Computed values

amorphous SiO2 surface with a coverage of 4.1 OH/nm², etch step (*O)SiF3 + Cl2(g) → *OCl + SiClF3(g) (Cl2 breaking the last Si-O back bond; once the site has reacted with 2 HF), Si site with initial Si-F bond lengths of 1.56, 1.57 and 1.57 Å and Si-O of 1.60 Å, cleavage of the 1.60 Å bond, 1.45 nm² surface cell by r2SCAN+rVV10 (remark: one patch of a glass that a learned potential made; one site of one small amorphous model; the surface is metastable, as it has a lower form) => ZPE correction to E_ads (before reaction) 0.01 eV, ZPE(separated products) − ZPE(separated reactants) -0.02 eV
hydroxyl-terminated α-Al2O3(0001), 15.3 bridging OH per nm², reaction O-H* + Mn(iPr-amd)2 → O-Mn(iPr-amd)* + HiPr-amd (first ligand exchange; iPr-amd = N,N'-diisopropylacetamidinato), lateral cell area of 1.37 nm² by r2SCAN+rVV10 (remark: a bond of the adsorbed molecule has already changed) => ΔZPE_ads before reaction -0.04 eV
fluorine-passivated Si0.5Ge0.5(100)-2×1 surface with a single F bonded to every dimer atom, etch step (*Ge)(*Si)SiF2 + F2(g) → (*Ge)SiF3 + *SiF (F2 breaking the Si-Si back bond; once the site has reacted with 1 F2), at the Si initially bonded to F at 1.59 and 1.59 Å, Si at 2.34 Å and Ge at 2.38 Å, breaking its 2.34 Å bond, 1.22 nm² cell by r2SCAN+rVV10 (remark: one random arrangement of the alloy) => ZPE correction to E_ads (before reaction) 0.02 eV, zero-point term in the energy of reaction, referenced to the separated reactants 0.09 eV
2×1-reconstructed Si(100) surface with each dimer atom capped by a single hydrogen atom, reaction Si-H* + Ta(NtBu)(NEt2)3 → Si-Ta(NtBu)(NEt2)2* + HNEt2 (ligand exchange on a hydrogen-ended surface), lateral cell size 1.18 nm² by r2SCAN+rVV10 => ZPE correction to E_ads (before reaction) -0.01 eV, ZPE(separated products) − ZPE(separated reactants) 0.10 eV
otherwise clean AlN(10-10), reaction AlCl3(g) + NH2* → NH(AlCl2)* + HCl(g) (exchange with a surface group; the two bonds swap partners) at a surface Al atom, a neighbouring N bears H, 1.23 nm² cell by r2SCAN+rVV10 => ZPE correction to E_ads (before reaction) 0.10 eV, ZPE(separated products) − ZPE(separated reactants) -0.08 eV
monoclinic HfO2(001) hydroxylated to 7.6 bridging OH/nm², reaction O-H* + SiH3(NiPr2) → O-SiH3* + HNiPr2 (first ligand exchange), lateral cell size 1.06 nm² by r2SCAN+rVV10 => ZPE correction to E_ads (before reaction) 0.05 eV
C(111):H diamond surface, one H per top C atom, etch step (*C)3CH + F(g) → (*C)3C• + HF(g) (F• taking H), A = 0.88 nm² per surface cell by r2SCAN+rVV10 (remark: its electronic state is in doubt; the gas has taken charge in one state, which semilocal DFT tends to put too low) => zero-point energy correction to the pre-reaction adsorption energy 0.01 eV
InP (111)A (clean, 2x2 reconstruction), reaction Sb(CH3)3(g) → Sb(CH3)2* + CH3* (dissociative adsorption; Sb(CH3)2 goes to the P atom and CH3 to the In atom) at two bonded surface atoms (bare In and bare P), lateral cell area of 1.80 nm² by r2SCAN+rVV10 => ΔZPE_ads before reaction 0.04 eV, change in the product's energy relative to the separated reactants on including ZPE 0.02 eV
β-Si3N4(0001) surface with 6.0 NH2/nm² and 6.0 NH/nm², reaction CoCp(CO)2 → Co(C5H5)(CO)* + CO (neutral ligand's displacement), lateral cell area of 1.50 nm² by r2SCAN+rVV10 => ΔZPE_ads before reaction 0.02 eV, change in zero-point energy from the separated reactants to the separated products -0.05 eV
clean GaAs (110) facet, reaction AsH3(g) → AsH2* + H* (dissociative adsorption; AsH2 goes to the Ga atom and H to the P atom) at two bonded surface atoms (bare Ga and bare P), lateral cell area of 1.35 nm² by r2SCAN+rVV10 => ΔZPE_ads before reaction 0.06 eV, change in the product's energy relative to the separated reactants on including ZPE 0.06 eV
clean hexagonal La2O3(0001), etch step *LaBr2 + HBr(g) → *LaBr2-Br + H (on 1 O), where Br is shared with La (HBr splitting its H-Br bond; once the site has reacted with 2 HBr), 1.20 nm² slab model by r2SCAN+rVV10 => ZPE correction to E_ads (before reaction) 0.04 eV, zero-point term in the energy of reaction, referenced to the separated reactants 0.16 eV
bare anatase TiO2(101), ligand transfer O* + CCl4 → O-CCl3* + Cl*, which hands Cl to a top Ti atom (originally bonded to 5 O), 1.55 nm² cell by r2SCAN+rVV10 => zero-point energy correction to the pre-reaction adsorption energy 0.02 eV, zero-point correction to ΔEr, infinitely separated reactants to product 0.03 eV
Ge(100)-p(2×2) with tilted dimers and no adsorbates, reaction Ti(NMe2)4 → Ti(NMe2)3* + NMe2* (dissociative adsorption), lateral cell area of 1.28 nm² by r2SCAN+rVV10 (remark: a more strongly bound state lies off this path) => ΔZPE_ads before reaction 0.06 eV
bare zinc-blende ZnS(110), etch step *Zn + *SH + HBr(g) → *Zn-Br + H2S(g) (HBr turning SH into H2S; once the site has reacted with 1 HBr), 1.22 nm² cell by r2SCAN+rVV10 => zero-point energy correction to the pre-reaction adsorption energy 0.01 eV, ΔE_ZPE for the reaction, from isolated reactants to isolated products 0.00 eV
pristine W(110) surface, reaction Cu(acac)2 → Cu(acac)* + acac* (dissociative adsorption), lateral cell area of 1.13 nm² by r2SCAN+rVV10 => ΔZPE_ads before reaction -0.12 eV
ScF3(100) at its fivefold site, ligand transfer F* + Al(C2H5)3 → C2H5* + AlF(C2H5)2, which hands C2H5 to a top Sc atom (originally bonded to 5 F), 1.62 nm² cell by r2SCAN+rVV10 => zero-point energy correction to the pre-reaction adsorption energy 0.02 eV
amorphous InGaZnO4 surface with 6.9 OH groups per square nanometer, reaction O-SnCl3* + H2O → O-SnCl2(OH)* + HCl (co-reactant's ligand exchange; following O-H* + SnCl4 → O-SnCl3* + HCl; the grafted Sn is bonded to one O and one OH of the surface), lateral cell size 1.16 nm² by r2SCAN+rVV10 (remark: includes a rearrangement of the surface; one patch of a glass that a learned potential made; other bonds change too) => ZPE correction to E_ads (before reaction) 0.08 eV
(110) MgF2, ligand transfer F* + Sn(acac)2 → acac* + SnF(acac), which hands acac to a top Mg atom (originally bonded to 5 F), A = 1.58 nm² per surface cell by r2SCAN+rVV10 => zero-point energy correction to the pre-reaction adsorption energy 0 eV, ΔE_ZPE for the reaction, from isolated reactants to isolated products -0.01 eV
otherwise bare AlSb(110), reaction PH3(g) + Cl* → PH2* + HCl(g) (exchange with a surface group; the molecule's H atom bonds to the surface group's Cl atom, and the rest of the molecule stays on the surface) at a surface Al atom, H* on an Sb next to the site, 1.61 nm² cell by r2SCAN+rVV10 => ΔZPE_ads before reaction 0.08 eV, change in zero-point energy from the separated reactants to the separated products -0.04 eV